First-principles data

Al7BN8 (Cm), Li_i defect, ordered alloy by HSE06 hybrid DFT (remark: a lower state may be missing; the carriers may be the host's own; a further charge may be stable; this method missed its lab check) → most positive stable charge state 1 e, lowest stable charge state q 0.00 e
Pb2ZrTiO6 (R3m), Be_Zr defect by DD-RSH-CAM (remark: a further charge may be stable) → most positive stable charge state 0.00 e, lowest stable charge state q -2 e
BiSbTe3 (P2/m), interstitial Li, an ordered alloy by DD-RSH-CAM (remark: a lower state may be missing; this method missed its lab check) → most positive stable charge state 1 e, lowest stable charge state q 0.00 e
Al2SbAs (P-4m2), Si_As defect, ordered alloy by r²SCAN+rVV10 with HSE06 band edges (remark: this method missed its lab check) → most positive stable charge state 0.00 e, lowest stable charge state q -1 e
Al4Sb3As (P-43m), Li_i defect, ordered alloy by DD-RSH-CAM (remark: a lower state may be missing; this method missed its lab check) → most positive stable charge state 1 e, lowest stable charge state q 0.00 e
Bi3SbTe6 (R-3m), Ta_i defect, ordered alloy by r²SCAN+rVV10 with HSE06 band edges (remark: a lower state may be missing; a charge may not be stable; a further charge may be stable; this method missed its lab check) → most positive stable charge state 5 e
zincblende ZnS, C_Zn defect by HSE06 hybrid DFT → most positive stable charge state 2 e
rhombohedral YOF (R-3m), Br_F defect by r²SCAN with HSE06 band edges (remark: a further charge may be stable) → most positive stable charge state 2 e, lowest stable charge state q 0.00 e
c-BP, K_i defect by DD-RSH-CAM (remark: a lower state may be missing; the carriers may be the host's own; a further charge may be stable; this method missed its lab check) → most positive stable charge state 1 e
zincblende GaSb, Be_Ga defect by HSE06 hybrid DFT (remark: not checked against measurements) → most positive stable charge state 0.00 e, lowest stable charge state q -1 e
ordered inverse spinel Zn2SnO4 (P4_122), P_i defect by r²SCAN with HSE06 band edges (remark: a lower state may be missing; a further charge may be stable) → most positive stable charge state 5 e, lowest stable charge state q 0.00 e
Ga3AlP4 (P-43m), Au_i defect, ordered alloy by HSE06 hybrid DFT (remark: a lower state may be missing; a further charge may be stable; this method missed its lab check) → most positive stable charge state 1 e, lowest stable charge state q -1 e
α-As2Te3 (C2/m), Ni_i defect by HSE06 hybrid DFT (remark: a lower state may be missing; a further charge may be stable; this method missed its lab check) → most positive stable charge state 1 e, lowest stable charge state q 0.00 e
stibnite Sb2S3 (Pnma), interstitial H by r²SCAN+rVV10 with HSE06 band edges (remark: a lower state may be missing) → most positive stable charge state 1 e, lowest stable charge state q -1 e
luzonite Ga3AlAs4 (P-43m), Pt_Al defect, ordered alloy by HSE06 hybrid DFT → most positive stable charge state 1 e, lowest stable charge state q -2 e
BN (F-43m), Au on B's site by r²SCAN with HSE06 band edges (remark: a charge may not be stable) → most positive stable charge state 2 e
rhombohedral BaTiO3, Na_Ti defect by HSE06 hybrid DFT → most positive stable charge state 0.00 e, lowest stable charge state q -3 e
orthorhombic Sb2Se3, Sn_Se defect, 4c site, 3-fold coordinated by antimony, average site–Sb distance 2.87 Å by HSE06 hybrid DFT (remark: a further charge may be stable) → most positive stable charge state 4 e
zircon (ZrSiO4), As_i defect by r²SCAN with HSE06 band edges (remark: a lower state may be missing; a further charge may be stable) → most positive stable charge state 5 e, lowest stable charge state q -3 e
Ge4Se3S (P-1), Si_S defect, ordered alloy by r²SCAN+rVV10 with HSE06 band edges (remark: a charge may not be stable; a further charge may be stable) → most positive stable charge state 2 e
MgZn3Se4 (P-43m), Er_Zn defect, ordered alloy by HSE06 hybrid DFT (remark: this method missed its lab check) → most positive stable charge state 1 e, lowest stable charge state q 0.00 e
α-Sb2Te3, Li_Sb defect by HSE06 hybrid DFT (remark: a further charge may be stable; this method missed its lab check) → most positive stable charge state 0.00 e, lowest stable charge state q -2 e
galena (PbS), As_i defect by DD-RSH-CAM (remark: a lower state may be missing; the guest may have taken a host atom's site; a charge may not be stable; a further charge may be stable; this method missed its lab check) → most positive stable charge state 3 e
β-Si3N4 (P63/m), Ta on Si's site by r²SCAN with HSE06 band edges (remark: this method missed its lab check) → most positive stable charge state 1 e
wurtzite BeO, Au_Be defect by HSE06 hybrid DFT (remark: a further charge may be stable) → most positive stable charge state 2 e, lowest stable charge state q -3 e
cubic CdTe, H_i defect by r²SCAN+rVV10 with HSE06 band edges → most positive stable charge state 1 e, lowest stable charge state q -1 e
monoclinic HfO2, Br_O defect, Wyckoff position 4e, coordinated by 3 Hf and 1 O at an average distance of 2.19 Å by DD-RSH-CAM (remark: a lower state may be missing; a further charge may be stable; this method missed its lab check) → most positive stable charge state 3 e
Al8SbAs7 (F-43m), Re_Al defect, ordered alloy, 16e site, 3 As + 1 Sb neighbours at a mean 2.49 Å by HSE06 hybrid DFT (remark: a charge may not be stable) → most positive stable charge state 2 e
rock-salt PbSe (Fm-3m), Br on Se's site by HSE06 hybrid DFT (remark: a further charge may be stable; this method missed its lab check) → most positive stable charge state 1 e, lowest stable charge state q 0.00 e
Si2CN4 (Aea2), Sb on C's site by HSE06 hybrid DFT (remark: the carriers may be the host's own; a charge may not be stable; this method missed its lab check) → most positive stable charge state 1 e, lowest stable charge state q -3 e
wurtzite CdS (P6_3mc), Rh_Cd defect by HSE06 hybrid DFT (remark: a charge may not be stable) → most positive stable charge state 2 e
Zn4SeS3 (P-43m), La_Zn defect, ordered alloy by HSE06 hybrid DFT (remark: this method missed its lab check) → most positive stable charge state 1 e, lowest stable charge state q 0.00 e